| Crystal | Case | Theory | Remark | Result |
|---|---|---|---|---|
| As dangling bond (back-bonded to two Ga) near the Al2O3/As-terminated GaAs(001) interface | 0.7 Å into the GaAs from interface 1, the upper As-terminated (001) face of GaAs against Al2O3, total charge 0, reaction: among the atoms of As-H + HF, a step that breaks As-H and F-H and forms As-As and H-H | RPBE | one path at one site in one model; a more direct path may be much lower; the start was held apart, and is no minimum; a doubtful saddle; no saddle lies above both ends; not checked against measurements | activation barrier in the forward direction 0.00 eV |
| a Ge dangling bond (backed by two Ge and one O) near the interface of GeO2 on Ge(001) | 0.9 Å into the Ge from interface 1, total charge 0, reaction: among the atoms of Ge-H + HCl, a step that breaks Ge-H and O-H and forms Ge-Cl and H-H | RPBE | one path at one site in one model; a more direct path may be much lower; not checked against measurements | activation barrier in the forward direction 1.11 eV |
| regular O atom near the interface of SiO2 on Si0.5Ge0.5(001) strained to Si | 0.5 Å into the amorphous SiO2 from interface 2, total charge +1, reaction: H in a bond of the channel → H on the interface's O | HSE06 hybrid DFT | one path at one site in one model; more than one step, with one saddle converged; not checked against measurements | activation barrier in the forward direction 1.41 eV; reverse barrier 1.18 eV |